Simulation summary

Formula; Space group; Case; Theory; Remark; Defect formation energy [eV]
SnBaS₂; P2₁/c; neutral sulfur vacancy, in the sulfur-rich limit, 4e position at fractional coordinates 0.42, 0.66, 0.11; r2SCAN+rVV10; -; 2.72
zinc-blende GaAs; F-43m; neutral As vacancy, As-rich; DFT (r2SCAN); -; 3.91
D03 AlCu₃; -; neutral copper vacancy, Wyckoff 8c, x = 0.25, y = 0.25, z = 0.25, copper-rich; DFT (r2SCAN); -; 0.43
zinc-blende ZnS; -; neutral sulfur vacancy, S-rich conditions; DFT (r2SCAN); -; 4.08
Al₈Mo₃; C2/m; neutral molybdenum vacancy, 2a site (0, 0, 0), Mo-rich conditions; DFT (r2SCAN); -; 2.27
Zn₇CaO₈; P3m1; neutral zinc vacancy, 3d position, fractional coordinates 0.5, 0.5, 1.0, Zn-rich chemical potential; DFT (r2SCAN); -; 5.82
Y₂WO₆ (yttrium oxytungstate); P2₁2₁2₁; neutral yttrium vacancy, 4a site (0.09, 0.1, 0.83), Y-rich conditions; DFT (r2SCAN); -; 12.68
La₂O₂Te (lanthanum oxytelluride); I4/mmm; neutral oxygen vacancy, O-rich conditions; DFT (r2SCAN); -; 6.80
Sr2YRuO6; P21/c; neutral Y vacancy, Y-rich; DFT (r2SCAN); -; 11.37
Sc3AlN; Pm-3m; neutral Sc vacancy, Sc-rich; DFT (r2SCAN); -; 2.44
AlGaSb₂; I4̄2d; neutral antimony vacancy, Sb-rich conditions; r2SCAN+rVV10; -; 3.70
Ni2TiGe; Fm-3m; neutral Ge vacancy, Ge-rich; DFT (r2SCAN); ends as Ni on Ge's site beside a vacancy of Ni; 0.80
In₂Cu₂O₅; Pna2₁; neutral copper vacancy, 4a site (0.01, 0.16, 0), Cu-rich conditions; DFT (r2SCAN); -; 2.40
Nb₁₀C₇; C2/m; neutral niobium vacancy, under Nb-rich conditions, 8j site with fractional coordinates 0.25, 0.1, 0.24; DFT (r2SCAN); -; 3.95
Ag₂SrF₈; I422; neutral silver vacancy, Ag-rich conditions; DFT (r2SCAN); -; 6.36
inverse perovskite InSc₃C; -; neutral carbon vacancy, C-rich conditions; DFT (r2SCAN); -; 2.33
scheelite-type zirconium germanate; -; neutral oxygen vacancy, O-rich conditions; DFT (r2SCAN); -; 4.40
V₂MgO₅; Cmcm; neutral magnesium vacancy, Mg-rich conditions; r2SCAN+U; -; 5.84
TiAl2; Cmmm; neutral Ti vacancy, Ti-rich; DFT (r2SCAN); -; 2.29
CrSr₂SbO₆; C2/m; neutral strontium vacancy, Sr-rich conditions; r2SCAN+U; -; 8.52
CaRu4Sn6; I-42m; neutral Ru vacancy, Ru-rich; DFT (r2SCAN); -; 0.54
SnTiO₄; Cm; neutral oxygen vacancy, 2a site (0.91, 0, 0.19), O-rich conditions; DFT (r2SCAN); -; 4.24
Ta₃GdO₉; C2/m; neutral tantalum vacancy, under Ta-rich conditions, 8j site with fractional coordinates 0.03, 0.25, 0.26; DFT (r2SCAN); -; 15.23
scheelite-type strontium tungstate; -; neutral oxygen vacancy, O-rich conditions; DFT (r2SCAN); -; 5.70